Simulation summary

r2SCAN run on LaPd₅Hg₂ in I4/mmm, (116) surface finished: surface energy per unit area = 0.96 J/m^2
r2SCAN run on Y₂WO₆ in P4₂/mnm finished: net magnetic moment μ = 0.00 μB per atom
r2SCAN+rVV10 run on GdCd7Zn8GeTe7Se8 in R3m finished: formation energy per atom = -0.62 eV/atom
r2SCAN run on Ti3NbGaGe7 in Imm2 finished: bulk modulus B_0 = 123 GPa
r2SCAN run on Ti₄AuAl₁₁ in I4/mmm finished: D_calc = 4.60 g cm⁻³, decomposition energy (negative if stable) = -7 meV/atom, cohesive energy of the solid = 4.33 eV/atom, DOS at the Fermi level = 0.40 per eV per atom
r2SCAN run on PtIn in Pm-3m finished: bulk modulus B_0 = 161 GPa
r2SCAN run on TcBe4Si in F-43m finished: G = 87 GPa, E-modulus = 225 GPa
r2SCAN run on LiCuBeSnS₄ in I4̄, (110) surface finished: surface energy per unit area = 0.84 J/m^2
r2SCAN+rVV10 run on NaCa3GaAs2Te2 in P21/c, neutral Te vacancy finished: change in total supercell magnetisation on introducing a vacancy = 0.00 Bohr magnetons
r2SCAN run on Ca₂BeZn₃P₄ in P2₁/m finished: net magnetic moment μ = 0.00 μB per atom
r2SCAN+rVV10 run on WMoSe₂S₂ in Pmma finished: formation energy per atom = -0.82 eV/atom
revTPSS run on Zr3Ni in Cmcm finished: formation energy per atom = -0.23 eV/atom